Calculations on the overall reaction W(CO)6(g) + 18 H2(g) → W(s) + 6 CH4(g) + 6 H2O(g) with rev-vdW-DF2 (remark: this method missed its lab check, putting depositions too far uphill) yield an electronic energy of reaction of -11.55 eV, a reaction free energy at 200 °C with each gas at 1 bar of -4.96 eV, a reaction free energy at 300 °C with each gas at 1 bar of -4.21 eV and a reaction free energy at 400 °C with each gas at 1 bar of -3.39 eV.
Calculations on the reaction 2 Mo(N(CH3)2)4(g) + 8/3 (CH3)3CNH2(g) → Mo2N(s) + 8/3 CH3C(CH2)CH3(g) + 8 HN(CH3)2(g) + 5/6 N2(g) with r2SCAN+rVV10//rev-vdW-DF2 (remark: this method missed its lab check, putting depositions too far uphill) yield an electronic energy of reaction of 0.02 eV, a reaction free energy at 200 °C with each gas at 1 bar of -5.45 eV, a reaction free energy at 300 °C with each gas at 1 bar of -6.52 eV and a reaction free energy at 400 °C with each gas at 1 bar of -7.57 eV.
With rev-vdW-DF2, we obtain for the reaction Ni(acac)2(g) → Ni(s) + 3 C2H4(g) + 4 CO(g) + H2(g) (acac: acetylacetonate) (remark: this method missed its lab check, putting depositions too far uphill) an electronic energy of reaction of 6.92 eV, a reaction free energy at 200 °C with each gas at 1 bar of 0.99 eV, a reaction free energy at 300 °C with each gas at 1 bar of -0.09 eV and a reaction free energy at 400 °C with each gas at 1 bar of -1.16 eV.
Calculations on the reaction CoCp2(g) + Si2H6(g) → CoSi2(s) + 5 C2H2(g) + 3 H2(g) with RPBE//rev-vdW-DF2 (remark: this method missed its lab check, putting depositions too far uphill) yield an electronic energy of reaction of 7.75 eV, a reaction free energy at 200 °C with each gas at 1 bar of 3.15 eV, a reaction free energy at 300 °C with each gas at 1 bar of 2.30 eV and a reaction free energy at 400 °C with each gas at 1 bar of 1.44 eV.
Calculations on the reaction ZrCl4(g) + 4 SiH2I2(g) → ZrSi2(s) + 2 SiCl2(g) + 4 H2(g) + 8 I(g) with optB88-vdW//rev-vdW-DF2 (remark: this method missed its lab check, putting depositions too far uphill) yield an electronic energy of reaction of 17.24 eV, a reaction free energy at 200 °C with each gas at 1 bar of 12.60 eV, a reaction free energy at 300 °C with each gas at 1 bar of 11.66 eV and a reaction free energy at 400 °C with each gas at 1 bar of 10.73 eV.
Calculations on the reaction Hf(CH3O)(MeCp)2(CH3)(g) + SiH3CH3(g) → HfSi(s) + 2 cyclo[C(CH2)CHCHCHCH](g) + HCHO(g) + 2 H2(g) + 2 CH4(g) with r2SCAN+rVV10//rev-vdW-DF2 (remark: this method missed its lab check, putting depositions too far uphill) yield an electronic energy of reaction of 5.29 eV, a reaction free energy at 200 °C with each gas at 1 bar of 1.69 eV, a reaction free energy at 300 °C with each gas at 1 bar of 1.04 eV and a reaction free energy at 400 °C with each gas at 1 bar of 0.38 eV.